RPBE//rev-vdW-DF2 predicts that the reaction RuCl2(CO)3* + Al* → RuCl(CO)3* + AlCl* on Al-terminated RuAl(100) precovered with 14.9 Al per nm² (1.61 nm² cell) (remark: the surface itself rearranges; it may split as it lands; the layer is metastable; no saddle was found on the path) has an Ea along the proposed path (from separately adsorbed reactants) of 0.34 eV.
RPBE//rev-vdW-DF2 predicts that the reaction Ti(CH3CH(CH3)O)2* + H* → Ti(CH3CH(CH3)O)* + CH3CH(CH3)OH* on Si/Ti-terminated C54-TiSi2(131) (axes a < b < c) (remark: no saddle was found on the path) has an Ea along the proposed path (from separately adsorbed reactants) of 1.98 eV.
rev-vdW-DF2 predicts that the surface reaction MoBr4(ads) + H(ads) → MoBr3(ads) + HBr(ads) on Mo(110) bearing 10.7 preadsorbed H per nm² (slab area 1.12 × 10⁻¹⁴ cm² per cell) (remark: this method missed its lab check on clean surfaces' barriers; it may split as it lands; the barrier may be too high, as the path starts above the reactants' lowest state; no saddle, and the path may rise further) has an Ea along the proposed path (from separately adsorbed reactants) of 3.24 eV.
RPBE//rev-vdW-DF2 predicts that the reaction ZrI4* + SiI3* → ZrI3* + SiI4* on Si-terminated ZrSi2(021) (axes c < a < b) (remark: a lower path, on which other bonds change too, may exist; the barrier may be far too high, as the top wasn't joined to the reactant; no saddle, as the path falls straight to the products; further bonds break past the saddle) has an Ea along the proposed path (from separately adsorbed reactants) of 0.76 eV.